We ran LAK on r²SCAN geometries on an In atom (bonded to 4 O; to 5 O without the defect; 2.39 Å from the defect) at an O vacancy with one H 2.9 Å away (charge -1; as H on metal; the missing O was bonded to 2 In and 2 Ga; the metals nearest to the vacant site are Zn at 0.9 Å, In at 2.2 Å, In at 2.4 Å, Ga at 2.6 Å and Zn at 3.4 Å) in a-In–Ga–Zn–O with cation ratio In:Ga:Zn = 2:3:1 (remark: such values missed their lab check, which had only other elements; a learned potential made the glass; metals trap two of the electrons, and in HSE06 such forms are almost never as stable as charge +1) and found that its quadrupole coupling C_Q of ¹¹⁵In is -124 MHz.
We ran r²SCAN with semicore states on an In atom (bonded to 5 O at 2.08 to 2.28 Å) in a-InZnO (In:Zn = 1:2) (undefected host, quenched structure no. 6) (remark: such values missed their lab check, which had only other elements; a learned potential made the glass) and found that its quadrupole coupling C_Q of ¹¹⁵In is 323 MHz.
When an In atom (bonded to 6 O at 2.14 to 2.26 Å) in amorphous In-Zn oxide (In:Zn = 2:1) (defect-free, quenched sample 6) is calculated with r²SCAN with semicore states (remark: such values missed their lab check, which had only other elements; a learned potential made the glass; the sign means little, as η is near 1), the quadrupole coupling C_Q of ¹¹⁵In is 186 MHz.
When an In atom (bonded to 6 O at 2.10 to 2.29 Å) (the lower in coupling of 2 such) in a-InZnO (In:Zn = 5:1) (undefected host, quenched structure no. 6) is calculated with LAK on r²SCAN geometries (remark: such values missed their lab check, which had only other elements; a learned potential made the glass), the quadrupole coupling C_Q of ¹¹⁵In is -146 MHz.